Compound	Space group	System	experiment	Theory	Remark	Result
MgNiFeSnSe4	Pma2, orthorhombic	-	-	r²SCAN+rVV10	the magnetic order is undecided	total magnetic moment per atom 0.06 μB per atom
Sn3MoO6	P21/c, monoclinic	-	-	r²SCAN+rVV10	-	volume 14.6 A^3/atom
LiMnF3	R3c, rhombohedral	(11-20) surface	-	r²SCAN+U	-	E_surf 0.65 J m-2
Cu2Ni2O5	C2/m	-	-	r²SCAN+U	-	decomposition energy ΔE_d (compound minus competing phases) 36 meV/atom
ScIn2N3	Pnma	-	-	DFT (r2SCAN)	-	total magnetic moment per atom 0.00 μB per atom
RuSi3	C2/m, monoclinic	-	-	DFT (r2SCAN)	-	crystallographic density D_x 5.27 g/cm^3; decomposition energy ΔE_d (compound minus competing phases) 293 meV/atom; crystal binding energy relative to isolated atoms 5.21 eV per atom; N(E_F) 0.29 per eV per atom
NaSrVO4	Cmcm, orthorhombic	-	-	DFT (r2SCAN)	-	total magnetic moment per atom 0.00 μB per atom
Pd3Au5	P-6m2	-	-	DFT (r2SCAN)	-	G 37 GPa; Young's modulus E 104 GPa
RuCuZn2	Fm-3m, cubic	(110) surface	-	DFT (r2SCAN)	-	work function φ 4.69 eV
CuHgO2	I41/a, tetragonal	-	-	DFT (r2SCAN)	-	bulk modulus B_0 85 GPa
LaNiSb	F-43m, cubic	-	-	the relaxation of a second structure type (r²SCAN)	-	ΔE_g (DFT, original → ZrBeSi-type structure) -0.57 eV; relative volume change on going to the ZrBeSi-type phase -0.7 %
Au2S	P4/nmm	no spin	-	r²SCAN+rVV10	-	calculated band gap E_g 0.00 eV
TiO2	P42/nmc, tetragonal	-	TiO2 (phase not stated): cohesive energy = 435 kcal/mol; TiO2 (tetragonal): density = 4.26 g/cm³ (colourless tetragonal form)	DFT (r2SCAN)	-	crystallographic density D_x 2.92 g/cm^3; decomposition energy ΔE_d (compound minus competing phases) 158 meV/atom; crystal binding energy relative to isolated atoms 6.62 eV per atom
Ca3DyAlTi3O12	Pc	(010) surface	-	DFT (r2SCAN)	-	E_surf 1.36 J m-2
NbTe5	Cmcm, orthorhombic	-	-	r²SCAN+rVV10	-	ΔE_f -0.26 eV per atom
ZnInGaS4	P21/m, monoclinic	(001) surface	-	r²SCAN+rVV10	-	E_surf 0.14 J m-2
PbPtO3	Fd-3m	-	-	DFT (r2SCAN)	-	total magnetic moment per atom 0.00 μB per atom
BaLa3As3S	Pmmn, orthorhombic	-	-	DFT (r2SCAN)	-	total magnetic moment per atom 0.00 μB per atom
orthorhombic InVO4	-	-	-	r²SCAN+rVV10	-	calculated band gap E_g 3.58 eV
Hf2Ni9Ge	R3m, rhombohedral	-	-	PBEsol+DMFT at 600 K with a fixed double counting, paramagnetic	-	energy gap from paramagnetic DMFT 0.0 eV; mass enhancement m*/m from DFT+DMFT 1.37; DMFT electronic specific heat coefficient per formula unit 19.2 mJ/(mol K²); largest DMFT instantaneous on-site magnetic moment (z component) 1.03 Bohr magnetons; largest long-time local moment (z component, paramagnetic DMFT) 0.16 Bohr magnetons
LaMg2AsS5	P-1, triclinic	-	-	r²SCAN+rVV10	-	volume 20.6 A^3/atom
MgSO4·4H2O	P1, triclinic	-	-	hybrid DFT (HSE06)	-	calculated smallest direct band-gap energy E_g,dir 7.33 eV
DyPtAu	P-62m, hexagonal	(20-21) surface	-	DFT (r2SCAN)	-	E_surf 1.23 J m-2
CoPt3	Pm-3m, cubic	double counting: fixed, bands: r2scan, kelvin: 600	-	r²SCAN+DMFT at 600 K with a fixed double counting	-	share of the density of states projected onto magnetic ions at the poorer gap edge in dynamical mean-field theory (0 if there is no gap or a wide band sets it) 0.00 %